{"compound": "AgCd", "space_group": "P-6m2", "system": "(11-20) surface, 6.0 Å film", "method": "PBEsol", "average nearest-neighbor distance ⟨d_NN⟩ [angstrom]": 2.800, "vertical distance between the film's topmost and bottommost nuclei [angstrom]": 4.535, "minimum nearest-neighbour distance [angstrom]": 2.792}
{"compound": "zincblende GaP(110) slab", "system": "5.8 Å thin film", "method": "PBEsol", "average nearest-neighbor distance ⟨d_NN⟩ [angstrom]": 2.335, "vertical distance between the film's topmost and bottommost nuclei [angstrom]": 4.269, "minimum nearest-neighbour distance [angstrom]": 2.319}
{"compound": "geikielite (MgTiO3)", "space_group": "R-3", "system": "(11-20) surface, 5.1 Å film", "method": "PBEsol", "average nearest-neighbor distance ⟨d_NN⟩ [angstrom]": 1.882, "vertical distance between the film's topmost and bottommost nuclei [angstrom]": 4.194, "minimum nearest-neighbour distance [angstrom]": 1.804}
{"compound": "GeSiO4(100) slab", "space_group": "Cmmm", "system": "12.3 Å thin film", "method": "r2SCAN", "average nearest-neighbor distance ⟨d_NN⟩ [angstrom]": 1.763, "vertical distance between the film's topmost and bottommost nuclei [angstrom]": 11.69, "minimum nearest-neighbour distance [angstrom]": 1.679}
{"compound": "CdMnTe2", "space_group": "Pmn21", "system": "(100) surface, 6.9 Å film", "method": "PBE", "remark": "not the ground state", "average nearest-neighbor distance ⟨d_NN⟩ [angstrom]": 2.717, "vertical distance between the film's topmost and bottommost nuclei [angstrom]": 5.021, "minimum nearest-neighbour distance [angstrom]": 2.663}
{"compound": "Ni3Sn4(001) slab", "space_group": "C2/m", "system": "5.0 Å thin film", "method": "PBEsol", "average nearest-neighbor distance ⟨d_NN⟩ [angstrom]": 2.526, "vertical distance between the film's topmost and bottommost nuclei [angstrom]": 2.974, "minimum nearest-neighbour distance [angstrom]": 2.503}
{"compound": "RhCo2(10-10) slab", "space_group": "P-3m1", "system": "8.9 Å thin film", "method": "PBEsol", "average nearest-neighbor distance ⟨d_NN⟩ [angstrom]": 2.441, "vertical distance between the film's topmost and bottommost nuclei [angstrom]": 7.521, "minimum nearest-neighbour distance [angstrom]": 2.381}
{"compound": "Ga3AsSb2", "space_group": "Cmc21", "system": "(110) surface, 4.1 Å film", "method": "PBEsol", "average nearest-neighbor distance ⟨d_NN⟩ [angstrom]": 2.474, "vertical distance between the film's topmost and bottommost nuclei [angstrom]": 3.083, "minimum nearest-neighbour distance [angstrom]": 2.407}
{"compound": "Sb2S3", "space_group": "Pnma", "system": "2D sheet, thickness of 2 layers", "method": "PBE+D3(BJ)", "average nearest-neighbor distance ⟨d_NN⟩ [angstrom]": 2.528, "distance between the outermost atomic planes [angstrom]": 10.46, "avg. interlayer spacing [angstrom]": 5.636}
{"compound": "CaCdZnSb2(11-20) slab", "space_group": "P3m1", "system": "4.5 Å thin film", "method": "PBEsol", "average nearest-neighbor distance ⟨d_NN⟩ [angstrom]": 2.794, "vertical distance between the film's topmost and bottommost nuclei [angstrom]": 3.004, "minimum nearest-neighbour distance [angstrom]": 2.659}
{"compound": "stishovite (SiO2)", "space_group": "P42/mnm", "system": "(100) face, 14.7 Å thin film", "method": "PBEsol", "average nearest-neighbor distance ⟨d_NN⟩ [angstrom]": 1.757, "vertical distance between the film's topmost and bottommost nuclei [angstrom]": 14.45, "minimum nearest-neighbour distance [angstrom]": 1.701}
{"compound": "GeSi3C3Sn(11-20) slab", "space_group": "R3m", "system": "5.0 Å thin film", "method": "PBEsol", "average nearest-neighbor distance ⟨d_NN⟩ [angstrom]": 1.926, "vertical distance between the film's topmost and bottommost nuclei [angstrom]": 4.854, "minimum nearest-neighbour distance [angstrom]": 1.657}
{"compound": "BiTeI", "space_group": "P3m1", "system": "sheet, 2 layers", "method": "r2SCAN+D3(BJ)", "average nearest-neighbor distance ⟨d_NN⟩ [angstrom]": 3.117, "distance between the outermost atomic planes [angstrom]": 10.85, "avg. interlayer spacing [angstrom]": 7.068}
{"compound": "WMo2S6", "space_group": "Cm", "system": "2D sheet, thickness of 2 layers", "method": "PBE+D3(BJ)", "average nearest-neighbor distance ⟨d_NN⟩ [angstrom]": 2.401, "distance between the outermost atomic planes [angstrom]": 9.180, "avg. interlayer spacing [angstrom]": 6.040}
{"compound": "CdSiCl6", "space_group": "R3", "system": "2D sheet, number of layers: 1", "method": "rev-vdW-DF2", "average nearest-neighbor distance ⟨d_NN⟩ [angstrom]": 2.293, "distance between the outermost atomic planes [angstrom]": 2.656, "cell parameter a [angstrom]": 6.318}
{"compound": "NaGeNO(100) slab", "space_group": "Pca21", "system": "5.6 Å thin film", "method": "PBEsol", "average nearest-neighbor distance ⟨d_NN⟩ [angstrom]": 1.869, "vertical distance between the film's topmost and bottommost nuclei [angstrom]": 4.092, "minimum nearest-neighbour distance [angstrom]": 1.724}
{"compound": "LiCu2P2", "space_group": "I4/mmm", "system": "(100) surface, 5.8 Å film", "method": "PBE", "average nearest-neighbor distance ⟨d_NN⟩ [angstrom]": 2.316, "vertical distance between the film's topmost and bottommost nuclei [angstrom]": 4.180, "minimum nearest-neighbour distance [angstrom]": 2.137}
{"compound": "gamma-InSe", "space_group": "R3m", "system": "2D sheet, thickness of 2 layers", "method": "r2SCAN+D3(BJ)", "average nearest-neighbor distance ⟨d_NN⟩ [angstrom]": 2.645, "distance between the outermost atomic planes [angstrom]": 13.79, "avg. interlayer spacing [angstrom]": 8.463}
{"compound": "LiRhAl2(110) slab", "space_group": "Fm-3m", "system": "10.6 Å thin film", "method": "PBEsol", "average nearest-neighbor distance ⟨d_NN⟩ [angstrom]": 2.537, "vertical distance between the film's topmost and bottommost nuclei [angstrom]": 9.230, "minimum nearest-neighbour distance [angstrom]": 2.475}
{"compound": "Nb2Mo3", "space_group": "I4/mmm", "system": "(110) surface, 4.5 Å film", "method": "r2SCAN", "average nearest-neighbor distance ⟨d_NN⟩ [angstrom]": 2.574, "vertical distance between the film's topmost and bottommost nuclei [angstrom]": 2.215, "minimum nearest-neighbour distance [angstrom]": 2.530}
{"compound": "NbWMo(010) slab", "space_group": "Fmm2", "system": "6.8 Å thin film", "method": "PBE", "average nearest-neighbor distance ⟨d_NN⟩ [angstrom]": 2.734, "vertical distance between the film's topmost and bottommost nuclei [angstrom]": 4.641, "minimum nearest-neighbour distance [angstrom]": 2.694}
{"compound": "hcp La(0001) slab", "system": "6.0 Å thin film", "method": "r2SCAN", "average nearest-neighbor distance ⟨d_NN⟩ [angstrom]": 3.568, "vertical distance between the film's topmost and bottommost nuclei [angstrom]": 2.803, "minimum nearest-neighbour distance [angstrom]": 3.568}
{"compound": "ZrTi2N3(001) slab", "space_group": "Immm", "system": "9.3 Å thin film", "method": "PBE", "average nearest-neighbor distance ⟨d_NN⟩ [angstrom]": 2.105, "vertical distance between the film's topmost and bottommost nuclei [angstrom]": 7.732, "minimum nearest-neighbour distance [angstrom]": 2.035}
{"compound": "SnPtSSe3", "space_group": "Pm", "system": "sheet, 4 layers", "method": "PBE+D3(BJ)", "average nearest-neighbor distance ⟨d_NN⟩ [angstrom]": 2.506, "distance between the outermost atomic planes [angstrom]": 19.22, "avg. interlayer spacing [angstrom]": 5.383}